Simulation summary

compound & symmetry & theory & remark & transverse speed of sound in a polycrystal [km/s] & elastic Debye temperature [K] \\
\hline
orthorhombic Sc$_{3}$Ir$_{3}$Rh$_{3}$AlGa$_{2}$ & Imm2, orthorhombic & MACE-MPA-0 (machine-learned potential) & - & 2.672 & 359.6 \\
triclinic LaLu$_{3}$S$_{4}$TeSe & P1, triclinic & PET-OMAD-S (machine-learned potential) & - & 1.769 & 193.6 \\
In3Al2P4As & R3m & DFT-PBEsol & - & 2.921 & 336.9 \\
tetragonal LaCoCd$_{5}$ & P4/mmm, tetragonal & DFT-PBEsol & - & 1.484 & 176.4 \\
LiHg2TlSeS3 & Cm & PET-MAD-S 1.6 (machine-learned potential) & - & 1.518 & 171.8 \\
monoclinic Sc$_{3}$Co$_{6}$CdIn$_{2}$ & C2/m, monoclinic & PET-OMat-S (machine-learned potential) & - & 2.670 & 360.8 \\
cubic TiIrRhCd & F-43m, cubic & DFT-PBEsol & - & 2.394 & 324.2 \\
Al3PAs2 & I-4m2 & DFT-PBEsol & - & 3.553 & 419.8 \\
monoclinic Be$_{2}$Si$_{2}$P$_{3}$Sb & C2, monoclinic & DFT-PBEsol & - & 4.303 & 539.1 \\
Cd3SSeTe & Imm2, No. 44 & DFT-PBEsol & - & 1.657 & 181.3 \\
orthorhombic Ba$_{2}$MgInZn$_{2}$Ga$_{4}$ & C222, orthorhombic & MACE-MPA-0 (machine-learned potential) & - & 2.137 & 243.1 \\
orthorhombic SrBaMgPAs & Cmc2$_{1}$, orthorhombic & DFT-PBEsol & - & 2.436 & 262.9 \\
monoclinic BaSrBi$_{2}$O$_{2}$Se$_{3}$ & Cm, monoclinic & SevenNet-l3i5 (machine-learned potential) & - & 1.548 & 172.5 \\
orthorhombic Ca$_{2}$Co$_{4}$Si$_{2}$GeSb & Amm2, orthorhombic & SevenNet-l3i5 (machine-learned potential) & - & 2.687 & 351.9 \\
triclinic H$_{4}$MgCdO$_{4}$ & P1, triclinic & DFT-PBEsol & - & 2.617 & 424.4 \\
cubic Sc$_{4}$Ru$_{3}$Ir & Im-3m, cubic & PET-OMAD-S (machine-learned potential) & - & 2.618 & 347.1 \\
tetragonal Fe$_{8}$Co$_{2}$GaSn & I4/mmm, tetragonal & PET-OMat-S (machine-learned potential) & - & 2.776 & 397.8 \\
orthorhombic Ga$_{3}$AlP$_{2}$Sb$_{2}$ & Cmm2, orthorhombic & B3LYP & - & 3.081 & 344.6 \\
orthorhombic Al$_{2}$BiSbO$_{8}$ & Cmmm, orthorhombic & DFT-PBEsol & - & 4.027 & 604.5 \\
monoclinic Mg$_{2}$PtAuGa & C2/c, monoclinic & DFT-PBEsol & - & 2.160 & 274.6 \\
Rb4PdPtH4 & Cmmm & DFT-PBEsol & - & 1.343 & 157.6 \\
monoclinic Ta$_{2}$CrMn$_{2}$Co & C2/m, monoclinic & DFT-HSE06 & - & 2.799 & 399.7 \\
tetragonal Rb$_{2}$K$_{2}$Na$_{4}$Se$_{3}$S & I4mm, tetragonal & DFT-PBEsol & - & 1.953 & 211.8 \\
monoclinic Ta$_{2}$Ag$_{3}$Pd & Pm, monoclinic & SevenNet-0 (machine-learned potential) & - & 1.699 & 221.0 \\
rhombohedral SrRhF$_{6}$ & R-3, rhombohedral & DFT-PBEsol & - & 1.492 & 186.4 \\
rhombohedral Lu$_{3}$Sc$_{3}$TaO$_{12}$ & R3, rhombohedral & DFT-PBEsol & - & 3.004 & 439.0 \\
tetragonal Mg$_{4}$Cu$_{4}$AsP$_{3}$ & I4mm, tetragonal & MACE-MPA-0 (machine-learned potential) & - & 2.922 & 389.9 \\
tetragonal Mg$_{2}$La$_{4}$TlGaN$_{2}$ & I4/mmm, tetragonal & HISS & - & 2.834 & 327.2 \\
monoclinic CaIn$_{4}$BiSb & Cm, monoclinic & PET-MAD-S 1.6 (machine-learned potential) & doubtful: it relaxed to a cell whose proportions differ from the given one's by over 8% & 1.264 & 139.0 \\
orthorhombic Be$_{3}$SO$_{2}$ & Cmc2$_{1}$, orthorhombic & SevenNet-l3i5 (machine-learned potential) & - & 5.599 & 888.6 \\
monoclinic Sr$_{2}$CaNi$_{3}$Si$_{6}$ & C2/m, monoclinic & MACE-MPA-0 (machine-learned potential) & - & 3.546 & 442.3 \\
orthorhombic CdZn$_{2}$Te$_{3}$ & Cmc2$_{1}$, orthorhombic & DFT-PBEsol & - & 1.828 & 196.2 \\